DFT results

compound & method & remark & result \\
\hline
TiN(001)/orthorhombic perovskite-structured YAlO$_3$(100) & r2SCAN+rVV10 with HSE06 band edges & - & electron barrier height 2.38 eV \\
Mg(0001) on a CaS(100) substrate & r2SCAN+rVV10 with HSE06 band edges & this method failed a lab check: a barrier's change between two metals on one substrate & electron barrier height 0.786 eV; hole barrier height 2.61 eV \\